Calculated properties

When Sn3In2Pd3 (R-3m) is calculated with r2SCAN+rVV10+SOC, the computed band gap Eg is 0.00 eV. When C4H7BrClNS2 (Cc) (pressure: 2 GPa) is calculated with HSE06+D3, the largest H–ligand distance in the first coordination shell is 1.093 Å and the dilatation ΔV/V is -11.29 %. When Pt2V2S6TeSe (P1) (spin-polarized, FM) is calculated with rVV10, the net magnetization is 0.16 μB per atom. We ran PBEsol on Pd2Cr (P2_1/m) (+2.4% biaxial strain parallel to (001)) and found that its volume per atom is 14.3 A^3/atom. When SnAgZr (P-62m) is calculated with r2SCAN, the bulk modulus K is 106 GPa. When NaTlIn2Cl4 (P2/m) is calculated with PBEsol, the volume per atom is 29.0 A^3/atom. When Ti7Rh (Fm-3m) is calculated with HSE06, the computed band gap Eg is 0.00 eV. When Ag3RhSc4 (P4/mmm) is calculated with LAK (remark: doubtful: it includes the strain energy of another functional's geometry), the heat of formation is -0.33 eV/atom. When Pd4AuCuSn2 (Pmmm) is calculated with HSE06, the volume per atom is 16.2 A^3/atom. We ran PET-OMat-S+D3(BJ) (machine-learned potential) on In2TeSe (P3m1) and found that its bulk modulus K is 27 GPa. We ran PET-OMat-S (machine-learned potential) on V2AgO6 (P-1) and found that its volume per atom is 14.6 A^3/atom. We ran PET-OMat-S (machine-learned potential) on Ni2CuPb (Fm-3m) and found that its lowest q = 0 optical phonon frequency ν_opt (minus sign if imaginary) is 130.1 cm⁻¹. We ran r2SCAN on YSc3N2 (P6_3/mmc) (pressure: 6 GPa) and found that its volume per atom is 16.0 A^3/atom. We ran PBEsol on beta-NaFeO2-type MgSiN2 (pressure: 6 GPa) and found that its hole conductivity effective mass (directional harmonic mean) is 1.397 m_e and its optical transition energy (median) is 8.970 eV. We ran SCAN on C4O2Se4 (P21/c) (remark: doubtful: it includes the strain energy of another functional's geometry) and found that its heat of formation is 0.00 eV/atom. We ran LAK on PbTlBr3 (Pnma) and found that its computed smallest valence-to-conduction band gap at the same k-point is 3.301 eV. We ran r2SCAN on PbGeS2 (P4/mmm) and found that its mass density is 6.061 g cm⁻³, its nearest-neighbor distance averaged over all atoms is 2.865 Å, its a-axis length is 4.055 Å, its unit-cell parameter c is 5.729 Å and its average nearest-neighbor distance at the 6-coordinate Pb site is 2.867 Å. When SnMgCl6 (R-3) is calculated with SevenNet-0 (machine-learned potential), the Voigt–Reuss–Hill shear modulus is 16.23 GPa, the Hill-averaged Young's modulus is 38.31 GPa, the c11 is 33.40 GPa, the c12 is 3.38 GPa, the c13 is 15.65 GPa and the c33 is 59.28 GPa. We ran MS-B86bl on PtNbTa (P4/nmm) and found that its 589 nm reflectivity is 53.53 %, its refractive index at a wavelength of 589 nm is 3.694, its imaginary refractive index (589 nm) is 3.125, its refractive index at a wavelength of 193 nm is 1.352 and its imaginary refractive index (193 nm) is 2.856. When As4SSe5 (C2/m) is calculated with HSE06 (remark: doubtful: it includes the strain energy of another functional's geometry), the heat of formation is 0.00 eV/atom. When BaScSiF (P4/nmm) is calculated with PBEsol, the c44 is 22.47 GPa, the Poisson's ratio (Hill) is 0.273, the longitudinal wave velocity of the polycrystalline aggregate is 4.412 km s⁻¹, the speed of sound (shear waves, polycrystal) is 2.465 km s⁻¹ and the elastic-constant Debye temperature TD is 281.7 K. When Al2In4N3As3 (P3m1) is calculated with r2SCAN, the heat of formation is -0.14 eV/atom. Measurements on unstrained ZnSiP2 (I-42d) find a smallest direct gap of 2.96 eV (298 K). We ran GW (G₀W₀@PBEsol) on ZnSiP2 (Aem2) (cell parameters taken from ZnGeP2) and found that its computed smallest valence-to-conduction band gap at the same k-point is 0.954 eV. When ordered Fe3Ga0.5Al0.5 (P4/mmm) is calculated with PBEsol+DMFT, the largest long-lived d-shell local moment in the paramagnetic state is 1.767 μB and the instantaneous d-shell moment (maximum over sites) is 2.315 μB. We ran optPBE-vdW on Y3MnAl3Ga2 (P-62m) (on the lattice of Y3MnAl3Si2) and found that its near-Fermi-level density of states (DOS, window half-width ≈ 0.2 eV) is 0.512 states/eV per atom, its spin polarization around the Fermi energy is -44.83 % and its max. atomic spin moment ms is 2.550 μB. We ran WC on CuCdGe2P3As (P1) and found that its near-Fermi-level density of states (DOS, window half-width ≈ 0.2 eV) is 0.490 states/eV per atom. When AuBSe2 (I-42d) is calculated with HSE06, the volume per atom is 18.8 A^3/atom. When CaTaNO2 (I4/mcm) is calculated with PBEsol, the heat of formation is -2.49 eV/atom. When Sr2Zr2N5 (P4/mmm) is calculated with LDA, the heat of formation is -1.10 eV/atom. We ran PET-MAD-S 1.6 (machine-learned potential) on Sn2Li2Se3 (C2/m) and found that its volume per atom is 24.8 A^3/atom. We ran PET-OMat-S (machine-learned potential) on InGa2Al3As6 (P3m1) (on the lattice of InGa2Al3P6) and found that its Voigt–Reuss–Hill shear modulus is 30.16 GPa, its Hill-averaged Young's modulus is 82.42 GPa, its c11 is 143.6 GPa, its c12 is 90.05 GPa, its c13 is 68.69 GPa and its c33 is 182.7 GPa. We ran TASK on CoHfLiGe (F-43m) (cell parameters taken from LiHfIrGe) and found that its computed band gap Eg is 1.44 eV.